Simulation summary

Si(100)-(2×1), with one F on each dimer atom, etch step (*Ge)SiF3 + *Ge-F → *Ge + *Ge + SiF4(g) (SiF4 leaving, with a neighbour's F; once the site has reacted with 2 F2; Ge in place of two of the site's Si neighbours), 1.18 nm² cell by RPBE//r2SCAN+rVV10 (remark: not checked against measurements) → reaction energy with the products still adsorbed -1.21 eV
BN* → B* + N* on Ir(111) by rev-vdW-DF2 (remark: not checked against measurements) → reaction energy for separately adsorbed reactants and products -0.40 eV
amorphous SiO₂ terminated with free OH groups at 1.4 per nm², etch step (*O)3SiF + HF(g) → (*O)2SiF2 + *OH (HF breaking the Si-O back bond), at the Si that starts bonded to F at 1.58, O at 1.63, O at 1.63 and O at 1.65 Å, whose 1.65 Å bond breaks, 1.45 nm² cell by RPBE//r2SCAN+rVV10 (remark: not checked against measurements; one patch of a glass that a learned potential made; one site of one small amorphous model; other bonds change too; the surface is metastable, as it has a lower form) → energy of the product state with respect to the non-interacting reactants -1.54 eV
a-HfO₂ with an OH site density of 6.7 sites/nm², reaction HfCl4 → HfCl3* + Cl* at a full inhibitor layer of (dimethylamino)trimethylsilane (bound by SiMe3(NMe2) + H* → SiC3H9* + C2H7N; 2.5 per nm²), less one molecule per cell,, 1.19 nm² cell by HSE06-D3(BJ)//r2SCAN+rVV10 (remark: not checked against measurements; in the adsorbed product the ligand only bridges to the surface; one patch of a glass that a learned potential made) → E(adsorbed products) − E(separated reactants) -2.44 eV
reaction MoHCp2* → MoCp2* + H* on Si-terminated tetragonal MoSi2(112) by RPBE//rev-vdW-DF2 (remark: this method puts whole depositions too far uphill) → reaction energy for separately adsorbed reactants and products -0.48 eV
*CH₂CO → *CH₂C + *O over Mo(110) by r2SCAN+rVV10//rev-vdW-DF2 (remark: not checked against measurements) → reaction energy for separately adsorbed reactants and products -1.73 eV
a-Al₂O₃ with an OH site density of 7.2 sites/nm², reaction O-H* + Mo(NMe2)4 → O-Mo(NMe2)3* + HNMe2 (Mo(NMe2)4 = tetrakis(dimethylamido)molybdenum), 1.11 nm² cell by rev-vdW-DF2//r2SCAN+rVV10 (remark: not checked against measurements; a structure isn't fully relaxed; one patch of a glass that a learned potential made; the slab has a lower form) → E(adsorbed products) − E(separated reactants) -1.18 eV, byproduct desorption energy, E_des 0.57 eV
reaction AlH(acac)* → Al(acac)* + H* on Al/Co-terminated CoAl(110), acac: acetylacetonate by RPBE//rev-vdW-DF2 (remark: this method puts whole depositions too far uphill) → reaction energy for separately adsorbed reactants and products -0.09 eV
bond scission in MoO₂(NH₃)Br₂* to give MoO₂Br₂* and NH₃* on a β-Mo₂N(001) slab terminated by Mo and N atoms by RPBE//rev-vdW-DF2 (remark: this method puts whole depositions too far uphill; the program warned about an electronic state) → reaction energy for separately adsorbed reactants and products -0.05 eV
decomposition SiCl₂F₂* → SiCl₂F* + F* over MnP-structured RhSi (011), Si termination, axes b < a < c by RPBE//rev-vdW-DF2 (remark: not checked against measurements) → reaction energy for separately adsorbed reactants and products -0.72 eV
the reaction Sc(CH3C(CH2)CH3)Br2* → ScBr2* + CH3C(CH2)CH3* on Al/Sc-terminated Al3Sc(111) by rev-vdW-DF2 (remark: this method puts whole depositions too far uphill) → reaction energy for separately adsorbed reactants and products 0.42 eV
clean W(110), reaction Hf(MeCp)2Me(OMe) → C14H19HfO* + H* (by C-H scission; Hf(MeCp)2Me(OMe) = methoxo(methyl)bis(methylcyclopentadienyl)hafnium) at a full inhibitor layer of ethanol (bound by EtOH → C2H5O* + ½ H2; 6.7 per nm²), 1.48 nm² cell by optB88-vdW//r2SCAN+rVV10 (remark: not checked against measurements; a product has no bond to the surface, and might desorb; the inhibitors move aside, over an unknown barrier) → E(adsorbed products) − E(separated reactants) 0.62 eV
H-covered Si(001)-2×1, strained by −3.0% in its plane, reaction Sn (second layer) + Si (top layer) → Sn (top layer) + Si (second layer) (direct exchange between the top two layers; the two bonded atoms swap places directly, with no adatom or vacancy to help), 2.22 nm² cell by RPBE//r2SCAN+rVV10 (remark: not checked against measurements) → reaction energy -0.12 eV
clean Co(0001), reaction [C2H5O]* + Hf(NMe2)4 → NMe2* + [C2H5O]Hf(NMe2)3 (Hf(NMe2)4 = tetrakis(dimethylamido)hafnium) at a full inhibitor layer of ethanol (bound by EtOH → C2H5O* + ½ H2; 5.4 per nm²), 1.47 nm² cell by r2SCAN+rVV10 (remark: not checked against measurements; the separated products may be too high) → net reaction energy with reactants and products at infinite separation 0.48 eV
reaction Al(CH₃)₂Cl* + TiF₄* → Al(CH₃)₂ClF* + TiF₃* on the Al-terminated Al₃Ti(110) surface by rev-vdW-DF2 (remark: this method puts whole depositions too far uphill; an adsorbate has partly split) → reaction energy for separately adsorbed reactants and products 0.27 eV
amorphous hydrogenated silicon carbonitride (a-SiCN:H) containing 39 at.% hydrogen (Si₃₆N₂₂C₂₈H₅₄ model), reaction Si-H + HBr → Si-Br + H2 of one molecule with one Si-H bond, lowest found in a search over such bonds by r2SCAN+rVV10 (remark: this method missed its lab check on reaction energies; the glass is a bond-switching model) → ΔE_rxn (vs. free molecule + empty glass, by-product removed to the gas phase, negative = favourable) -1.20 eV
H-covered Ge(001)-2×1, reaction H* + H* → H2(g) (recombinative desorption) with one atom from each of two neighbouring top atoms that aren't dimerised (GeH-H and SnH-H), 2.56 nm² cell by rev-vdW-DF2//r2SCAN+rVV10 (remark: not checked against measurements) → E_rxn to fully separated products -0.34 eV, ΔEr to the adsorbed product state, prior to desorption -0.37 eV, E_des (product) 0.04 eV
β-Si₃N₄(0001) surface with OH and NH densities of 6.0 and 6.0 nm⁻², respectively, reaction O-H* + HfCl4 → O-HfCl3* + HCl, 1.50 nm² cell by optB88-vdW//r2SCAN+rVV10 (remark: not checked against measurements; the slab has a lower form) → E(adsorbed products) − E(separated reactants) -0.17 eV, net reaction energy with reactants and products at infinite separation 0.24 eV, annealed-surface reaction energy, separated reactants to separated products -0.20 eV, byproduct desorption energy, E_des 0.41 eV
dissociation step *Al(CH₃)₃Cl → *Al(CH₃)₂Cl + *CH₃ on the (111) facet of Rh by RPBE//rev-vdW-DF2 (remark: this method puts whole depositions too far uphill; a pose with a barely broken bond is lower) → reaction energy for separately adsorbed reactants and products -0.74 eV
the reaction chain-C6* → CCCCC* + C* on Si-terminated C54-TiSi2(111), chain-C6: a chain of bare carbon atoms by rev-vdW-DF2 (remark: not checked against measurements; the surface itself rearranges) → reaction energy for separately adsorbed reactants and products -0.27 eV
clean Cu(111), reaction HfCpCl3 → Hf(C5H5)Cl2* + Cl* (HfCpCl3 = trichloro(cyclopentadienyl)hafnium) at a full inhibitor layer of acetylacetone (enol) (bound by Hacac → C5H7O2* + ½ H2; 2.7 per nm²), 1.48 nm² cell by optB88-vdW//r2SCAN+rVV10 (remark: not checked against measurements; the inhibitors move aside, over an unknown barrier) → E(adsorbed products) − E(separated reactants) -0.10 eV
RuAl(110) surface carrying 4.0 F atoms per nm² on its terrace, etch step *AlF2 + *F → AlF3(g) (the Al is an adatom, and takes F from the terrace), 1.00 nm² cell by rev-vdW-DF2//r2SCAN+rVV10 (remark: not checked against measurements; its electronic state is in doubt; r2SCAN+rVV10's magnetism here may be an artefact) → ΔE to the separated products 1.30 eV, reaction energy with the products still adsorbed -0.28 eV, reaction energy of the product desorption step 1.58 eV, E(adsorbed product, lowest form found) − E(reactant state) -0.31 eV, desorption energy of the gaseous product from its lowest adsorbed form found 1.61 eV
Cl* + H₂O* → OH* + HCl* on Si-terminated tetragonal WSi₂(112) by optB88-vdW//rev-vdW-DF2 (remark: not checked against measurements) → reaction energy for separately adsorbed reactants and products 0.27 eV
model ruthenium native oxide, disordered RuO₂ on Ru(0001), OH density 3.8 per nm², reaction O-H* + MoOCl4 → O-MoOCl3* + HCl, 1.57 nm² cell by rev-vdW-DF2//r2SCAN+rVV10 (remark: not checked against measurements; its electronic state is in doubt; one patch of a glass that a learned potential made; other bonds change too) → E(adsorbed products) − E(separated reactants) -1.61 eV, net reaction energy with reactants and products at infinite separation -1.15 eV, byproduct desorption energy, E_des 0.46 eV
*CH₃NH₂ → *CH₃NH + *H on NiSi₂(111) (Si-terminated) by rev-vdW-DF2 (remark: not checked against measurements) → reaction energy for separately adsorbed reactants and products -0.19 eV
clean NiAl(110), reaction HfCl4 → HfCl3* + Cl* at a full inhibitor layer of aniline (bound by aniline → C6H6N* + ½ H2; 4.3 per nm²), less one molecule per cell,, 0.92 nm² cell by optB88-vdW//r2SCAN+rVV10 (remark: not checked against measurements) → E(adsorbed products) − E(separated reactants) -0.57 eV
AlN(0001) with θ(NH₂) = 0.75 and θ(NH₃) = 0.25 per top-layer Al atom, reaction N-H* + Hf(MeCp)2Me(OMe) → N-Hf(MeCp)2Me* + MeOH (with that N pulled off the surface, so that the unit has no bond to the surface; Hf(MeCp)2Me(OMe) = methoxo(methyl)bis(methylcyclopentadienyl)hafnium), 1.00 nm² cell by optB88-vdW//r2SCAN+rVV10 (remark: not checked against measurements; a product has no bond to the surface, and might desorb; the polar slab has an unscreened field) → E(adsorbed products) − E(separated reactants) 0.82 eV, net reaction energy with reactants and products at infinite separation 1.40 eV, byproduct desorption energy, E_des 0.58 eV
dissociation step *Ru(C₂H₅)(CO)₂ → *Ru(CO)₂ + *C₂H₅ on the (10-15) facet of Ru by RPBE//rev-vdW-DF2 (remark: this method puts whole depositions too far uphill) → reaction energy for separately adsorbed reactants and products -0.38 eV
Ta(NH₃)Cl* decomposition to TaCl* and NH₃* over the N-terminated (10-11) facet of epsilon-TaN by r2SCAN+rVV10//rev-vdW-DF2 (remark: this method puts whole depositions too far uphill) → reaction energy for separately adsorbed reactants and products -0.40 eV
the reaction Co(CH2CHCH2)(CO)3* + H* → Co(CO)3* + CH3CHCH2* on Si-terminated CoSi2(111) by optB88-vdW//rev-vdW-DF2 (remark: this method puts whole depositions too far uphill; an adsorbed state has a lower form, perhaps behind a barrier) → reaction energy for separately adsorbed reactants and products -1.38 eV
the reaction NbF2* → NbF* + F* on Si-terminated NbSi2(10-12) by r2SCAN+rVV10//rev-vdW-DF2 (remark: this method puts whole depositions too far uphill; the surface itself rearranges) → reaction energy for separately adsorbed reactants and products -0.28 eV
bare TiN(100), reaction Mo(cht)(CO)3 → Mo(cht)(CO)2* + CO* (Mo(cht)(CO)3 = tricarbonyl(cycloheptatriene)molybdenum), 1.16 nm² cell by r2SCAN+rVV10 (remark: not checked against measurements) → reaction energy from the separated reactants to the adsorbed products, with the surface annealed -2.63 eV